HSE06@PBE run on InGaAl2P4 (Cm), -4.5% biaxial strain in the (001) plane, other dimensions held finished: calculated bandgap = 1.7 eV
PBEsol run on NaLiC2 (C2/c, no. 15), +0.75% biaxial strain in the (001) plane finished: calculated bandgap = 3.4 eV